DFT results

DFT-r2SCAN gives triclinic Ga5Ge6O30Sc7 (P1) a density ρ of 4.551 g/cm3, an average nearest-neighbor distance ⟨dNN⟩ of 1.844 angstrom, a unit-cell parameter a of 7.413 angstrom, a unit cell dimension b of 7.428 angstrom, a cell parameter along the c axis of 10.49 angstrom and an average distance d_avg from Sc to the 6 nearest atoms of 2.101 angstrom. DFT (LDA) gives a (101)-oriented tetragonal Al3NiRh2 surface (P4/mmm) (11.2 Å slab) an electronic DOS in a window of about ±0.2 eV centered on the Fermi energy of 0.543 states/eV per atom. DFT-PBEsol predicts that a (100)-oriented tetragonal Al2Se4Te surface (I4/m) (11.2 Å slab) has a computed direct band gap of 1.056 eV. DFT-HSE06 predicts that a (010)-oriented monoclinic Al3AsInP3 surface (Cm) (7.9 Å slab) has a specific surface energy of 0.84 J/m². HSE12s predicts that monoclinic PdSeTe (P2_1/m) has an electronic DOS in a window of about ±0.2 eV centered on the Fermi energy of 0.367 states/eV per atom. DFT-PBEsol gives a (10-10)-oriented trigonal AuCu3Sn4 surface (P-3m1) (3.6 Å slab) (remark: doubtful) an electronic DOS in a window of about ±0.2 eV centered on the Fermi energy of 0.442 states/eV per atom. DFT-HSE06 predicts that monoclinic Ge4MgO10Zn (C2) has a mixing energy relative to MgGe2O5 and ZnGe2O5 in the C2/c structure of 0.223 meV/atom. DFT-PBEsol predicts that monoclinic As2S2Sb4Se (C2/m) (remark: doubtful: the cell and its end members may not have kept one structure) has a mixing energy relative to Sb4As2Se3 and Sb4As2S3 in the C2/m structure of 3.011 meV/atom. r2SCAN+rVV10 gives Hf3Cr3AsP2 (P-62m) a computed bandgap energy of 0.00 eV. DFT-PBEsol gives a (110)-cut slab of AlRu4Ta2Ti (≈9-Å-thick layer) a work function Φ of 4.64 eV. r2SCAN+rVV10 gives the neutral niobium vacancy in hexagonal B4FeNb (P6/mmm) (pure-element reservoirs, 24-atom supercell) an E_form of 3.51 eV. r2SCAN+D3(BJ) gives an antimony substitutional on phosphorus (site 2 of 2) in monoclinic HgP2 (Cm) (1 out of 24) a unit-cell parameter a of 5.693 angstrom, a unit cell dimension b of 3.289 angstrom, a cell parameter along the c axis of 7.642 angstrom, an average of the 3 shortest interatomic distances from the doping site of 2.562 angstrom and a ΔV_atom/V_atom of 2.042 %. LDA+U+SOC gives hexagonal neptunium(III) chloride (P6_3/m) a largest local spin magnetic moment μ_spin of 3.541 μB and a maximum on-site orbital magnetic moment (absolute value) of 2.669 μB. DFT-HSE06 gives the neutral gallium vacancy (site 3 of 3) in orthorhombic Ga3In4Sb7 (Imm2) (pure-element reservoirs, 28-atom supercell) (remark: doubtful: it includes the strain energy of another functional's geometry) an E_form of 3.00 eV. DFT-PBEsol predicts that a lead substitutional on aluminum (site 1 of 2) in monoclinic strontium dialuminate (C2/c) (1 out of 16) has a total spin magnetic moment of the cell of 1 μB and a largest local spin magnetic moment μ_spin of 0.229 μB. DFT-PBEsol gives a nickel substitutional on zinc in rhombohedral Ga3VZn3 (R-3m) (1 out of 12) a substitutional energy of -0.29 eV. DFT-PBEsol gives a mercury substitutional on zinc in orthorhombic Fr2Se2Zn (Ibam) (1 out of 6) a computed maximum gap around the Fermi energy of 1.573 eV and a computed HOMO-LUMO gap of 1.573 eV. DFT-PBEsol predicts that a (10-10)-cut slab of B6MgSc2 (t_film ≈ 14 Å, surface ∥ parent {11-20}_hex, Y replacing the outermost Sc) has an electronic DOS in a window of about ±0.2 eV centered on the Fermi energy of 0.233 states/eV per atom. WC gives trigonal Ba2Rh (P-3m1) an electronic DOS in a window of about ±0.4 eV centered on the Fermi energy of 0.580 states/eV per atom. DFT-r2SCAN predicts that a (010)-oriented monoclinic AsIn5NP3 surface (Cm) (6.1 Å slab) has a specific surface energy of 0.73 J/m². SevenNet-0 (machine-learned potential) predicts that an yttrium substitutional on scandium in cubic Ni4PdSc (F-43m) (1 out of 4) has a substitutional energy of 0.02 eV. HLE16 predicts that H8CdCuO4Cl4 (P-1) has a largest local spin magnetic moment μ_spin of 0.466 μB. DFT-PBEsol predicts that Ca substituting for La (19-fold site) in La2Ti2SiO9 (C2/m) (1 in 4) has a unit-cell parameter a of 16.98 angstrom, a unit cell dimension b of 5.718 angstrom, a cell parameter along the c axis of 7.620 angstrom, a mean separation between the doped site and its nearest neighbour (NN) of 2.218 angstrom and a ΔV_atom/V_atom of -0.561 %. r2SCAN+SOC gives a (11-20)-oriented rhombohedral BaGa2Ni surface (R-3m) (10.4 Å slab) (remark: doubtful) an electronic DOS in a window of about ±0.2 eV centered on the Fermi energy of 0.847 states/eV per atom.